Simulation summary

the study of a defect (r2SCAN, against HSE06's band edges, with one trapped carrier's self-interaction removed) predicts that a substitutional Zn impurity at the Ga site in KNaGa₂O₄ (I4̄, no. 82) has a dopant's formation energy in mid-gap of 0.46 eV.